At the HSE06 + SOC level, p-type carriers in CdZnTe2 (space group I-42d) shows a maximum S²σ/τ at room temperature of 5.7 ×10¹⁰ W/(m K² s), a maximum S²σ/τ at 600 K of 16 ×10¹⁰ W/(m K² s) and a maximum S²σ/τ at 900 K of 30 ×10¹⁰ W/(m K² s).